Computed values

Ba2H3I [P-3m1], (11-20) surface, 11.1 Å film; WC (remark: doubtful: it includes the strain energy of another functional's geometry); γ_surf 0.40 J m-2
TiPtGe2 [Pmc21], (010) surface, 6.4 Å film; r2SCAN; γ_surf 1.41 J m-2
Fe₄NiAl₅ [P4/mmm], (110) slab, d_slab = 4.0 Å; EAM (force field); γ_surf 1.21 J m-2
NbRuAu [Cmcm], (100) surface, 6.1 Å film; HSE06 (remark: doubtful: it includes the strain energy of another functional's geometry); γ_surf 2.21 J m-2
Mg₂Au₃Cu [Cmmm], (010) slab, d_slab = 13.4 Å; PET-MAD-S 1.6 (machine-learned potential); γ_surf 1.02 J m-2
Ru₄NiSi₅ [C2/m], (100) slab, d_slab = 17.6 Å; HISS (remark: doubtful: it includes the strain energy of another functional's geometry); γ_surf 1.71 J m-2
Pd8Cu2In [C2/m], (100) surface, 13.2 Å film; PET-OMat-S (machine-learned potential); γ_surf 1.52 J m-2
FePt2Au [P4/mmm], (110) surface, 7.8 Å film; LDA (remark: doubtful: it includes the strain energy of another functional's geometry); γ_surf 2.26 J m-2
Zr2N2O [C2/m], (010) surface, 8.5 Å film; HSE06; γ_surf 1.26 J m-2
WRu3 [I4/mmm], (100) surface, 7.6 Å film; r2SCAN+SOC; γ_surf 3.27 J m-2
BeCd₂ZnS₄ [R3m], (11-20) slab, d_slab = 5.8 Å; PBEsol; γ_surf 0.39 J m-2
silicon(IV) sulfide (SiS₂) [Pna2₁], (010) slab, d_slab = 11.6 Å; r2SCAN; γ_surf 0.64 J m-2
NbMnIrAl [F-43m], (110) slab, d_slab = 8.6 Å; PBEsol; γ_surf 2.52 J m-2
Pd₅Zn [P-62m], (10-10) slab, d_slab = 4.1 Å; MS-B86bl (remark: doubtful: it includes the strain energy of another functional's geometry); γ_surf 1.70 J m-2
MgCu2SiS4 [I-42m], (100) surface, 13.4 Å film; PET-OMAD-S (machine-learned potential); γ_surf 1.01 J m-2
Al₅NAs₄ [Cm], (010) slab, d_slab = 5.8 Å; PBEsol; γ_surf 0.80 J m-2